First-principles data

Compound	Symmetry	System	Method	Remark	Result
splitting of a free SiCl(OH)3 molecule into neutral Si(OH)3 and Cl fragments	-	-	ωB97M-V//ωB97X-D3(BJ)	not checked against measurements	bond dissociation energy at 0 K 5.16 eV
the reaction Ru(CO)5(g) + 5 O3(g) → Ru(s) + 5 CO2(g) + 5 O2(g)	-	-	CCSD(T) with measured sublimation enthalpies	-	reaction enthalpy at 298 K -20.10 eV
diamond cubic Si	No. 227	iron interstitial neighboring boron at a substitutional site, charge 0, spin 3/2, about C3v symmetry, nucleus: Si with 1 B at 2.07 Å and 3 Si at 2.39 Å, 4.33 Å from the atom with the most spin	DD-PBE0 on HSE06 geometries	the isotropic part lacks core polarization	isotropic ²⁹Si hyperfine coupling a -17.0 MHz; axial ²⁹Si hyperfine coupling b (A∥ = a + 2b) -1.41 MHz
(111) interface with fcc Cu below and fcc Ir above	-	mean of 3 small samples, listed from the bottom up, matched at 13:12 surface cells, strained by up to 1.7%, each crystal's close-packed rows turned from the last one's by 16°, with about 50% of the atoms exchanged at random between the two interfacial planes	r2SCAN + Landauer transport	this method missed its lab check on sharp joins of pure metals; the mixing is imposed, and needn't be stable	specific resistance 0.886 fΩ m²